Computed values

Crystal	Symmetry	System	Functional	Remark	Result
orthorhombic CoIr2Sc3	Cmmm, orthorhombic	-	GGA-PBEsol	-	electronic density of states near the Fermi level (within about 0.4 eV) 0.348 states/eV per atom; spin polarization ratio near the Fermi energy 14.01 %; Voigt–Reuss–Hill shear modulus 76.11 GPa; modulus of elasticity (Hill average) 197.5 GPa; maximum local spin moment 0.578 μ_B; Poisson's ratio (Voigt–Reuss–Hill average) 0.297
orthorhombic Al2Au2U	Cmme, orthorhombic	neutral Al-on-U antisite defect (Al(U)), 30-atom cell	GGA-PBEsol	not the ground state	electronic density of states near the Fermi level (within about 0.4 eV) 1.445 states/eV per atom; spin polarization ratio near the Fermi energy 64.26 %; net spin magnetization integrated over the cell 12.34 μ_B; maximum local spin moment 2.265 μ_B
Ga3Al2P3Sb2	R3m	(11-20) surface, 8.1 Å film	LDA	-	conduction band minimum below the vacuum level 4.3 eV
orthorhombic Au5Pt5Ba2	Pmmm, orthorhombic	Pd substituting for Au (Pd(Au)) (6-fold site), 1 in 10	r²SCAN	-	unit-cell parameter a 4.468 Å; lattice constant b 5.600 Å; lattice parameter c 9.817 Å; average distance from the impurity site to the 6 nearest atoms 2.739 Å; relative change in mean atomic volume -0.695 %
orthorhombic In7P3As4	Imm2, orthorhombic	neutral missing In atom (v(In)) (site 4 of 4), 28-atom cell	HSE	-	calculated largest spacing between adjacent energy levels near the Fermi level 0.394 eV; calculated E_LUMO − E_HOMO 0.000 eV
trigonal CdAl5Co6Si3	P31m, trigonal	middle pair	r²SCAN	-	unit-cell parameter a 6.709 Å; lattice parameter c 10.07 Å; d_min(Cd–Cd) 3.874 Å
cubic RhMoNbTa	F-43m, cubic	neutral missing Rh atom (v(Rh)), 32-atom cell, from the pure elements	AM05	doubtful: it includes the strain energy of another functional's geometry	energy of formation 3.2 eV
Ti3Nb3Si4	Amm2	Mn substituting for Ti (6-fold site), 1 in 9	GGA-PBEsol	-	electronic density of states near the Fermi level (within about 0.4 eV) 0.462 states/eV per atom; spin polarization ratio near the Fermi energy 13.10 %; net spin magnetization integrated over the cell 1.739 μ_B; maximum local spin moment 2.030 μ_B
titanium(II) chloride (TiCl2)	-	2D form	r2SCAN+D3(BJ)	-	conduction band minimum below the vacuum level 3.3 eV
CdHg2Te3	Cmc21	-	HSE	-	enthalpy of formation -0.4 eV atom⁻¹
monoclinic barium titanium oxide (BaTiO3)	P21/m, monoclinic	(001) surface plane, 6.3 Å film	vdW-DF	doubtful: it includes the strain energy of another functional's geometry	surface energy γ 0.5 J m-2
hexagonal SnIn5Sr3Ba2	P-6m2, hexagonal	neutral In-on-Sr antisite defect (In(Sr)) (5-fold site), 33-atom cell	r2SCAN+SOC	-	electronic density of states near the Fermi level (within about 0.4 eV) 0.432 states/eV per atom
orthorhombic HgCs2ClBr3	Immm, orthorhombic	neutral missing Cs atom (v(Cs)), 35-atom cell, from the pure elements	GGA-PBEsol	-	energy of formation 4.4 eV
triclinic Ni2Co7Fe	P-1, triclinic	Au substituting for Co (Au(Co)) (next to 9 Co, 1 Fe and 2 Ni), 1 in 21	r²SCAN	-	electronic density of states near the Fermi level (within about 0.4 eV) 0.848 states/eV per atom; spin polarization ratio near the Fermi energy -69.57 %; net spin magnetization integrated over the cell 49.23 μ_B; maximum local spin moment 3.010 μ_B
tetragonal Ga3PtMg	I4mm, tetragonal	-	HSE	-	calculated VBM–CBM gap 0.0 eV
monoclinic Cu3Ag2Co3	Cm, monoclinic	neutral missing Co atom (v(Co)) (next to 2 Ag, 4 Co and 6 Cu), 24-atom cell	GGA-PBEsol	-	electronic density of states near the Fermi level (within about 0.4 eV) 0.998 states/eV per atom; spin polarization ratio near the Fermi energy -66.75 %; net spin magnetization integrated over the cell 13.37 μ_B; maximum local spin moment 1.717 μ_B